| compound | space group | case | theory | net atomic charge of K from Bader analysis, defect charge state -1 [e] |
|---|---|---|---|---|
| MgZn7Se8 | F-43m | K substitutional on Zn, an ordered alloy, on the 4b site with 4 Se neighbours at a mean 2.47 Å | DFT (r2SCAN) | 0.76 |